Calculated properties

* Ge2SiAs3 [P-3m1]: isotropic Eliashberg theory in PBEsol superconducting transition temperature from isotropic Eliashberg theory 5.9 K